First-principles data

compound, system, functional, remark, quadrupole coupling C_Q of ¹⁷O [MHz], field-gradient asymmetry η
am-InGaZnO4, "O atom (bonded to 1 In, 1 Ga and 2 Zn at 1.88 to 2.18 Å), defect-free, quenched sample 3", r2SCAN meta-GGA, such values missed their lab check; a learned potential made the glass, -3.24, 0.75